Calculated properties

VSi4C5 (P3m1, trigonal) was studied in PBEsol, where its cell volume per atom equals 10.5 Å³/atom.
Within HSE06, CoAuSn4 (P4/mmm, tetragonal) is found to have a cell volume per atom of 22.0 Å³/atom.
SrNbP2O8 (C2/m, monoclinic) was studied in PBEsol, where its cell volume per atom equals 13.5 Å³/atom.
TiGeO4 (Cmmm) was studied in rMS-RPBEl, where its cell volume per atom equals 10.2 Å³/atom.
MgZnTe2 (P-4m2) (+1% biaxial strain in the (100) plane) was studied in AM05, where its cell volume per atom equals 32.0 Å³/atom.
TiMo6 (R-3m, rhombohedral) was studied in HSE06, where its cell volume per atom equals 15.4 Å³/atom.
Within HSE06, YCuSTe (R-3m, rhombohedral) is found to have a cell volume per atom of 23.8 Å³/atom.
PNO (P32) was studied in LDA, where its cell volume per atom equals 10.9 Å³/atom.
Within Stillinger-Weber (force field), Hg3ZnSe3Te (Pm, monoclinic) is found to have a cell volume per atom of 28.1 Å³/atom.
ordered Sc0.5Al0.5N (C2/m, monoclinic) was studied in TM, where its cell volume per atom equals 10.0 Å³/atom.
Within r2SCAN, Ba3Zn3SbAs2H3 (R3, rhombohedral) is found to have a cell volume per atom of 21.6 Å³/atom.
Within WC, 2H-YCuO2 (P63/mmc) is found to have a cell volume per atom of 15.1 Å³/atom.
YGaSe2 (R-3m, rhombohedral) was studied in WC, where its cell volume per atom equals 25.6 Å³/atom.
PdPt5Ge3 (Amm2, orthorhombic) was studied in r2SCAN, where its cell volume per atom equals 15.4 Å³/atom.
Within OFR2, CdAu5Al (P4/mmm, tetragonal) is found to have a cell volume per atom of 17.9 Å³/atom.
Pt5S3Se5Te2 (P3m1) (at 6 GPa) was studied in BEEF-vdW, where its cell volume per atom equals 19.8 Å³/atom.